Within rev-vdW-DF2, the loss of one H atom from adsorbed SiH2N(CH3)2 to the Mo(110) surface, leaving SiHN(CH3)2* and H* is found to have a Si-H distance in the transition state (breaking bond) of 2.06 Å, a magnitude of the transition state's imaginary frequency (rigid slab) of 518 cm-1, a net Bader charge on the adsorbate in the transition state of -0.57 e and a zero-point correction to the forward barrier of -0.08 eV. an isolated Al⁰–Se⁰ atom pair (lowest-energy electronic state found) was studied in scalar-relativistic r2SCAN, where its highest occupied orbital energy (0.2 Å apart) equals -4.66 eV, its highest occupied orbital energy (0.25 Å apart) equals -3.74 eV, its highest occupied orbital energy (0.3 Å apart) equals -2.73 eV, its highest occupied orbital energy (0.35 Å apart) equals -2.79 eV, its highest occupied orbital energy (0.4 Å apart) equals -2.66 eV and its highest occupied orbital energy (0.45 Å apart) equals -2.04 eV. ZnEt2 adsorbed on α-cristobalite SiO2(101) with 2.4 OSiMe3 and 2.4 OH per nm² (coverage 0.61 × 10¹⁴ cm⁻², molecular state) was studied in r2SCAN+rVV10 (remark: not checked against measurements; distant slab atoms move, so it may depend on the cell's size; one of several forms of this termination), where its adsorption energy (negative if bound) equals -0.89 eV. A vacancy of O in HfO2 (Pca21) (charge +1, spin 1/2, on the O site with 3 Hf at a mean 2.10 Å, about C1 symmetry, nucleus: O with 4 Hf at 2.09 to 2.34 Å, 4.49 Å from the atom with the most spin) was studied in PBEsol on HSE06 geometries (remark: the electron may be partly the host's own), where its isotropic ¹⁷O hyperfine coupling a equals -11.4 MHz, its axial ¹⁷O hyperfine coupling b (A∥ = a + 2b) equals -3.77 MHz and its net spin on the atom (in its Voronoi cell) equals 0.062 electrons. Within DFT-r2SCAN, an In atom (bonded to 6 O; 3.40 Å from the defect) at interstitial H (charge +1; as a hydroxyl; nearest metals Zn at 2.5 Å, Zn at 2.6 Å, In at 2.8 Å, Zn at 2.9 Å and Zn at 3.0 Å) in a-In–Ga–Zn–O with cation ratio In:Ga:Zn = 2:1:2 (remark: not checked against measurements; a learned potential made the glass; without the cell's charged background, about 0.2 eV higher per unit of positive charge; with the core hole its sign may differ) is found to have an initial-state In 1s binding-energy shift (relative to its element's mean in the defect-free film) of -0.03 eV and an initial-state In 1s binding-energy shift (relative to the same atom without the defect) of 0.05 eV. P on Si's site next to interstitial H in Si2N2O (Cmc21) (charge -1, spin 1/2, about C1 symmetry, nucleus: Si with 1 O at 1.64 Å and 3 N at 1.70 to 1.72 Å, 2.73 Å from the atom with the most spin) was studied in DFT-HSE06 (remark: this charge is never the stable one; the isotropic part lacks core polarization), where its isotropic ²⁹Si hyperfine coupling a equals -20.5 MHz and its axial ²⁹Si hyperfine coupling b (A∥ = a + 2b) equals -1.76 MHz. Within scalar-relativistic MP2, an isolated Ni⁰–Mo⁰ atom pair (lowest state found, referenced to the free atoms) (remark: not checked against measurements; less sure, as one determinant describes the pair poorly) is found to have an interaction energy (0.9 Å apart) of 178.3 eV, an interaction energy (1 Å apart) of 106.5 eV, an interaction energy (1.1 Å apart) of 63.37 eV, an interaction energy (1.2 Å apart) of 36.83 eV and an interaction energy (2 Å apart) of -0.248 eV. Within DFT-PBEsol, monoclinic HfO2, space group P21/c, doped with antimony (18.8% of cation sites) and containing 4.69% compensating oxygen vacancies (zero stress, one Hf26Sb6O61 special quasirandom structure (SQS)) (remark: not checked against measurements) is found to have an energy relative to the polar Pca21 phase of -10.8 meV per formula unit. La incorporated on the Sc sublattice in ordered Sc0.125Al0.875N (Cm) (chemically ordered alloy) was studied in DFT-HSE06 (remark: less sure for a partly filled d or f shell; a charge may not be stable; the carriers may be the host's own; the host's gap may be too narrow), where its transition level above valence band (+2/+1) equals 0.18 eV and its transition level below conduction band (+2/+1) equals 5.20 eV. Within B2GP-PLYP-D3(BJ)//ωB97X-D3(BJ), the gas-phase dissociative ionization e⁻ + TiEtCl3 → TiCl3⁺ + C2H5 + 2 e⁻ (remark: not checked against measurements) is found to have a thermochemical threshold energy at 0 K of 11.00 eV. ZrRuSi (P-62m) (r2SCAN structure) was studied in r2SCAN+SOC + Boltzmann transport with a constant mean free path (remark: not checked against measurements), where its transverse orbital magnetoresistance Δρ/ρ (averaged over three axes, with field times mean free path at 100 T nm) equals 1.7 %, its transverse orbital magnetoresistance Δρ/ρ (averaged over three axes, with field times mean free path at 1000 T nm) equals 56 %, its longitudinal orbital magnetoresistance Δρ/ρ (averaged over three axes, with field times mean free path at 100 T nm) equals 0.60 % and its longitudinal orbital magnetoresistance Δρ/ρ (averaged over three axes, with field times mean free path at 1000 T nm) equals 13 %. Within r2SCAN+rVV10, the reaction O-SiHCl2* + H2O → O-SiHCl(OH)* + HCl (co-reactant's ligand exchange; following O-H* + SiHCl3 → O-SiHCl2* + HCl; the grafted Si is bonded to one O of the surface) on amorphous InGaZnO4 with 6.9 OH/nm² (slab model with a 1.16 nm² lateral cell) (remark: one patch of a glass that a learned potential made; the saddle covers only part of the step) is found to have a Bader charge of the reacting Si atom at the transition state of 3.09 e, a Bader charge of the reacting Cl atom at the transition state of -0.73 e, a Bader charge of the reacting O atom at the transition state of -1.29 e and a Bader charge of the reacting H atom at the transition state of 0.62 e. One H2 molecule in OSG network (SiCOH) of composition Si32C16O48H32 whose bridging units are 25% CH2 (guest at the saddle point in one glass model's migration bottleneck, inside a ring with 7 Si and 7 O members, centred 2.48 Å from the nearest atom before gas insertion, tightest contact H to O 2.25 Å) was studied in r2SCAN+rVV10 (remark: the glass is a bond-switching model), where its Bader charge of the molecule equals -0.01 e, its bond length in the molecule equals 0.741 Å, its largest displacement of an atom of the glass equals 0.14 Å and its strain energy of the glass equals 0.04 eV. (cyclopentadienyl)tris(dimethylamido)hafnium adsorbed on amorphous Ta2O5 with 4.7 OH/nm² (1.27 nm² of surface per supercell) was studied in transition-state theory on rev-vdW-DF2//r2SCAN+rVV10 (remark: not checked against measurements; one patch of a glass that a learned potential made; the slab has a lower form), where its Arrhenius activation energy of molecular desorption (250 °C) equals 1.52 eV, its log10 of the rate constant of molecular desorption in s⁻¹ (150 °C) equals 3.8, its log10 of the rate constant of molecular desorption in s⁻¹ (250 °C) equals 7.3, its log10 of the rate constant of molecular desorption in s⁻¹ (350 °C) equals 9.6 and its log10 of the rate constant of molecular desorption in s⁻¹ (450 °C) equals 11.3. Within r2SCAN with HSE06 band edges, Gd incorporated on the C sublattice in 4H-SiC (Wyckoff 2a site, 4-fold coordinated by Si, mean neighbour distance 1.89 Å) (remark: an unsure finite-size correction; the host's gap may be too narrow; this method missed its lab check; 4f levels left out) is found to have a transition level above valence band (+4/+3) of 0.71 eV, a transition level below conduction band (+4/+3) of 2.43 eV, a transition level above valence band (+3/+2) of 1.30 eV and a transition level below conduction band (+3/+2) of 1.84 eV. Within PBEsol ΔSCF on r2SCAN+rVV10 geometries, a C atom (bonded to 3 C; the higher in binding energy of 2 such) of gaseous 2,4-dimethyl-1,3-pentadiene (Hdmpd) (free gas-phase molecule) is found to have a core-level C 1s binding energy (from the vacuum level, calibrated to one measured line) of 290.57 eV and a core-level C 1s binding-energy shift (relative to C bonded to 4 H in gaseous CH4) of -0.27 eV. Within DFT-r2SCAN, an O atom (bonded to 2 In and 1 Ga; 3.70 Å from the defect) at an O vacancy holding two H (charge 0; as two H on metals; the missing O was bonded to 1 Ga and 3 Zn; nearest metals Zn at 1.7 Å, Zn at 1.9 Å, Zn at 1.9 Å, Ga at 2.4 Å and In at 3.5 Å) in a-In–Ga–Zn–O with cation ratio In:Ga:Zn = 1:2:1 (remark: not checked against measurements; a learned potential made the glass; includes a lasting rearrangement of the glass; with the core hole its sign may differ) is found to have an initial-state O 1s binding-energy shift (relative to its element's mean in the defect-free film) of -0.53 eV and an initial-state O 1s binding-energy shift (relative to the same atom without the defect) of -0.41 eV. Within RPBE, an adsorbed Ir monomer on Ta(110) stretched biaxially by 3% (remark: the same calculation in r2SCAN+rVV10 missed its lab check on metal adatoms) is found to have an adsorption energy from the free atom (negative if bound) of -7.609 eV. gaseous Ta(NtBu)(NMe2) (name: (tert-butylimido)(dimethylamido)tantalum) was studied in ωB97M-V//ωB97X-D3(BJ), where its Ta 5d share of the extra electron's orbital in the relaxed anion equals 90 %, its Ta 6s share of the extra electron's orbital in the relaxed anion equals 7 % and its root-mean-square radius of the extra electron's orbital in the relaxed anion equals 1.5 Å. Within DFT-r2SCAN, a-In-Ga-O (In:Ga = 1:5) containing an H_i defect (simulation cell of 180 atoms, sample ID 6, Fermi level at the conduction band bottom, energies vs. ½H2) (remark: a learned potential made the glass; not checked against measurements; includes a lasting rearrangement of the glass) is found to have a formation energy at the most stable site (charge -1, as a hydroxyl beside two trapped electrons) of 0.31 eV. Within PBEsol ΔSCF on r2SCAN+rVV10 geometries, a surface O atom (bonded to H and 2 Al, and to Ga of the adsorbate; donating 2 H bonds to O; level with the adsorbate-free surface's top heavy atom) beside intact adsorbed GaCl on surface-hydroxylated (0001) α-Al2O3 (areal density of bridging OH = 15.3 nm⁻²) (adsorbed at a surface density of 0.73 × 10¹⁴ per cm²) (remark: its lab check passed, but had no case like this; partly dissociated, with a bond stretched by over 18%) is found to have a core-level O 1s binding energy (from the vacuum level of the adsorbate-free surface, calibrated to one measured line) of 535.69 eV and a core-level O 1s binding-energy shift (relative to the substrate's own line) of 1.34 eV. Within ωB97M-V//PBE0-D3(BJ), the gas-phase reaction Pb(OiPr)2 → PbH(OiPr) + Me2CO (remark: not checked against measurements) is found to have a reaction enthalpy at 298 K of 108.0 kJ/mol, a Gibbs energy of reaction at 298 K and 1 bar of 54 kJ/mol, a Gibbs energy of reaction at 500 K and 1 bar of 16 kJ/mol and a Gibbs energy of reaction at 700 K and 1 bar of -23 kJ/mol. Within RPBE//rev-vdW-DF2, cyclo[C(CH2CH3)(SiCl)CHCHCHCH]* → EtCp* + SiCl* on Si-terminated CoSi2(111) is found to have an activation barrier from the adsorbed reactant of 0.66 eV. Tetrakis(dimethylamido)titanium adsorbed on a-Si3N4 with 4.3 NH2/nm² and 4.3 NH/nm² (1.16 nm² of surface per supercell) was studied in r2SCAN+rVV10 (remark: one patch of a glass that a learned potential made; the slab has a lower form), where its shortest distance from the molecule's N to the surface's H equals 2.11 Å and its net Bader charge of the adsorbed molecule equals 0.01 e.